Compound & Symmetry & System & Functional & Remark & ¹⁷O A$_{iso}$ [MHz] & ¹⁷O dipolar hyperfine coupling T (A∥ = a$_{iso}$ + 2T) [MHz] & ¹⁷O quadrupolar coupling constant C$_Q$ [MHz] & Voronoi spin population of the atom [electrons] \\
\hline
monoclinic HfO2 & P21/c & Fe on Hf's site, charge +2, spin 3, about C1 symmetry, nucleus: O with 1 Fe at 2.04 Å and 3 Hf at 2.11 to 2.22 Å, 2.04 Å from the atom with the most spin & PBEsol on HSE06 geometries & a lower, rearranged state exists; not a gapped ground state in this method & -10.9 & -2.56 & -1.69 & 0.134 \\